Simulation summary

Within r2SCAN, Cu2HgSiSe2S2 (C2) (temperature: 600, carriers: electrons, doping: 19) is found to have a ratio of the best axis's peak power factor with electrons at 600 K by AMSET to the worst axis's at that doping of 1.8, a peak figure of merit with electrons at 600 K for an assumed lattice of 0.20, an electrons' deformation potential of 5.4 eV, an electronic permittivity, as AMSET was given it of 9.6 and a static permittivity, as AMSET was given it of 14.6.
trigonal Sr2Bi2Te5 (P-3m1) (temperature: 600, carriers: electrons, doping: 19) was studied in r2SCAN, where its ratio of the best axis's peak power factor with electrons at 600 K by AMSET to the worst axis's at that doping equals 5.8, its peak figure of merit with electrons at 600 K for an assumed lattice equals 0.11, its electrons' deformation potential equals 3.2 eV and its electronic permittivity, as AMSET was given it equals 11.8.
Within r2SCAN, tetragonal MgSb2 (I4122) (temperature: 600, carriers: electrons, doping: 19) is found to have a ratio of the best axis's peak power factor with electrons at 600 K by AMSET to the worst axis's at that doping of 2.1, a peak figure of merit with electrons at 600 K for an assumed lattice of 1.37, an electrons' deformation potential of 2.0 eV, an electronic permittivity, as AMSET was given it of 13.2, a static permittivity, as AMSET was given it of 17.2 and a polar phonon's effective energy of 19 meV.
trigonal YCuTe2 (P3m1) (temperature: 600, carriers: electrons, doping: 19) was studied in r2SCAN, where its ratio of the best axis's peak power factor with electrons at 600 K by AMSET to the worst axis's at that doping equals 30.9, its peak figure of merit with electrons at 600 K for an assumed lattice equals 1.05, its electrons' deformation potential equals 1.2 eV and its electronic permittivity, as AMSET was given it equals 10.8.